Q: What does HSE06 give for Cu4Nb5Si4 (space group No. 87) (geometry optimized at the r²SCAN level)?
A: The ballistic-limit conductance per cross-sectional area, current crossing the (001) plane is 0.299 ×10¹⁵ S/m², the ballistic-limit conductance per cross-sectional area, current crossing the (100) plane is 0.243 ×10¹⁵ S/m², the ballistic-limit conductance per cross-sectional area, current crossing the (110) plane is 0.246 ×10¹⁵ S/m², the ballistic-limit conductance per cross-sectional area, current crossing the (101) plane is 0.294 ×10¹⁵ S/m² and the ballistic-limit conductance per cross-sectional area, current crossing the (111) plane is 0.289 ×10¹⁵ S/m².

Q: What does r2SCAN + spin-orbit coupling give for Rh2BaP2 (space group No. 139) (geometry optimized at the r²SCAN level)?
A: The ballistic-limit conductance per cross-sectional area, current crossing the (001) plane is 0.420 ×10¹⁵ S/m², the ballistic-limit conductance per cross-sectional area, current crossing the (100) plane is 0.559 ×10¹⁵ S/m², the ballistic-limit conductance per cross-sectional area, current crossing the (110) plane is 0.595 ×10¹⁵ S/m², the ballistic-limit conductance per cross-sectional area, current crossing the (101) plane is 0.557 ×10¹⁵ S/m² and the ballistic-limit conductance per cross-sectional area, current crossing the (111) plane is 0.592 ×10¹⁵ S/m².

Task: estimate the PBEsol result for TlAu5K3 (space group No. 74) (crystal structure from r2SCAN, cell edges a, c, b in order of increasing length).
Answer: ballistic-limit conductance per cross-sectional area, current crossing the (001) plane 0.174 ×10¹⁵ S/m², ballistic-limit conductance per cross-sectional area, current crossing the (100) plane 0.223 ×10¹⁵ S/m², ballistic-limit conductance per cross-sectional area, current crossing the (010) plane 0.158 ×10¹⁵ S/m², ballistic-limit conductance per cross-sectional area, current crossing the (110) plane 0.221 ×10¹⁵ S/m², ballistic-limit conductance per cross-sectional area, current crossing the (101) plane 0.208 ×10¹⁵ S/m² and ballistic-limit conductance per cross-sectional area, current crossing the (011) plane 0.169 ×10¹⁵ S/m²

Task: estimate the r2SCAN result for GaPt2 (space group No. 51) (r2SCAN-optimized geometry with lattice parameters b < c < a).
Answer: ballistic-limit conductance per cross-sectional area, current crossing the (001) plane 0.0993 ×10¹⁵ S/m², ballistic-limit conductance per cross-sectional area, current crossing the (100) plane 0.125 ×10¹⁵ S/m², ballistic-limit conductance per cross-sectional area, current crossing the (010) plane 0.156 ×10¹⁵ S/m², ballistic-limit conductance per cross-sectional area, current crossing the (110) plane 0.157 ×10¹⁵ S/m², ballistic-limit conductance per cross-sectional area, current crossing the (101) plane 0.106 ×10¹⁵ S/m² and ballistic-limit conductance per cross-sectional area, current crossing the (011) plane 0.147 ×10¹⁵ S/m²

Task: estimate the r2SCAN + spin-orbit coupling result for Ba (space group Im-3m) (r2SCAN structure) (remark: the structure isn't fully relaxed).
Answer: ballistic-limit conductance per cross-sectional area, current crossing the (001) plane 0.285 ×10¹⁵ S/m², ballistic-limit conductance per cross-sectional area, current crossing the (110) plane 0.289 ×10¹⁵ S/m² and ballistic-limit conductance per cross-sectional area, current crossing the (111) plane 0.290 ×10¹⁵ S/m²

Task: estimate the TASK result for AlTiAu2 (space group No. 225) (remark: not checked against measurements; the lattice has imaginary phonons at 295 K in one or more functionals).
Answer: ballistic-limit conductance per cross-sectional area, current crossing the (001) plane 0.526 ×10¹⁵ S/m², ballistic-limit conductance per cross-sectional area, current crossing the (110) plane 0.546 ×10¹⁵ S/m², ballistic-limit conductance per cross-sectional area, current crossing the (111) plane 0.584 ×10¹⁵ S/m² and ballistic conductance per area, mean over all planes 0.554 ×10¹⁵ S/m²

Task: estimate the RPBE result for YAl2 (space group No. 227) (remark: not checked against measurements).
Answer: ballistic-limit conductance per cross-sectional area, current crossing the (001) plane 0.424 ×10¹⁵ S/m², ballistic-limit conductance per cross-sectional area, current crossing the (110) plane 0.434 ×10¹⁵ S/m², ballistic-limit conductance per cross-sectional area, current crossing the (111) plane 0.428 ×10¹⁵ S/m² and ballistic conductance per area, mean over all planes 0.433 ×10¹⁵ S/m²

Q: What does r2SCAN give for TiRe (space group Pm-3m) (r2SCAN structure)?
A: The ballistic-limit conductance per cross-sectional area, current crossing the (001) plane is 1.22 ×10¹⁵ S/m², the ballistic-limit conductance per cross-sectional area, current crossing the (110) plane is 1.18 ×10¹⁵ S/m² and the ballistic-limit conductance per cross-sectional area, current crossing the (111) plane is 1.19 ×10¹⁵ S/m².

Q: What does LAK give for Pt3Sb (space group No. 139) (geometry optimized at the r²SCAN level)?
A: The ballistic-limit conductance per cross-sectional area, current crossing the (001) plane is 0.0591 ×10¹⁵ S/m², the ballistic-limit conductance per cross-sectional area, current crossing the (100) plane is 0.165 ×10¹⁵ S/m², the ballistic-limit conductance per cross-sectional area, current crossing the (110) plane is 0.170 ×10¹⁵ S/m², the ballistic-limit conductance per cross-sectional area, current crossing the (101) plane is 0.163 ×10¹⁵ S/m² and the ballistic-limit conductance per cross-sectional area, current crossing the (111) plane is 0.169 ×10¹⁵ S/m².

Task: estimate the LAK result for PdTl2 (space group I4/mcm) (r2SCAN structure).
Answer: ballistic-limit conductance per cross-sectional area, current crossing the (001) plane 0.453 ×10¹⁵ S/m², ballistic-limit conductance per cross-sectional area, current crossing the (100) plane 0.514 ×10¹⁵ S/m², ballistic-limit conductance per cross-sectional area, current crossing the (110) plane 0.496 ×10¹⁵ S/m², ballistic-limit conductance per cross-sectional area, current crossing the (101) plane 0.472 ×10¹⁵ S/m² and ballistic-limit conductance per cross-sectional area, current crossing the (111) plane 0.496 ×10¹⁵ S/m²

Q: What does HSE06 give for IrLaGe3 (space group No. 107) (geometry optimized at the r²SCAN level)?
A: The ballistic-limit conductance per cross-sectional area, current crossing the (001) plane is 0.361 ×10¹⁵ S/m², the ballistic-limit conductance per cross-sectional area, current crossing the (100) plane is 0.303 ×10¹⁵ S/m², the ballistic-limit conductance per cross-sectional area, current crossing the (110) plane is 0.300 ×10¹⁵ S/m², the ballistic-limit conductance per cross-sectional area, current crossing the (101) plane is 0.326 ×10¹⁵ S/m² and the ballistic-limit conductance per cross-sectional area, current crossing the (111) plane is 0.310 ×10¹⁵ S/m².

Q: What does LAK give for Rh5Zr3 (space group No. 63) (r2SCAN-optimized geometry with lattice parameters b < c < a)?
A: The ballistic-limit conductance per cross-sectional area, current crossing the (111) plane is 0.299 ×10¹⁵ S/m².

Q: What does LAK give for Rh3V (space group No. 221) (geometry optimized at the r²SCAN level)?
A: The ballistic-limit conductance per cross-sectional area, current crossing the (001) plane is 0.832 ×10¹⁵ S/m², the ballistic-limit conductance per cross-sectional area, current crossing the (110) plane is 0.773 ×10¹⁵ S/m² and the ballistic-limit conductance per cross-sectional area, current crossing the (111) plane is 0.789 ×10¹⁵ S/m².

Task: estimate the LAK result for CsCl-type RuZr (geometry optimized at the r²SCAN level).
Answer: ballistic-limit conductance per cross-sectional area, current crossing the (001) plane 0.422 ×10¹⁵ S/m², ballistic-limit conductance per cross-sectional area, current crossing the (110) plane 0.417 ×10¹⁵ S/m² and ballistic-limit conductance per cross-sectional area, current crossing the (111) plane 0.416 ×10¹⁵ S/m²

Task: estimate the r2SCAN result for Sr2PbGe2 (space group Cmmm) (r2SCAN structure, axes a < c < b).
Answer: ballistic-limit conductance per cross-sectional area, current crossing the (111) plane 0.344 ×10¹⁵ S/m²

Task: estimate the r2SCAN + spin-orbit coupling result for LiZnGe (space group P-6m2) (r2SCAN structure).
Answer: ballistic-limit conductance per cross-sectional area, current crossing the (0001) plane 0.202 ×10¹⁵ S/m², ballistic-limit conductance per cross-sectional area, current crossing the (10-10) plane 0.344 ×10¹⁵ S/m², ballistic-limit conductance per cross-sectional area, current crossing the (11-20) plane 0.337 ×10¹⁵ S/m² and ballistic-limit conductance per cross-sectional area, current crossing the (10-11) plane 0.327 ×10¹⁵ S/m²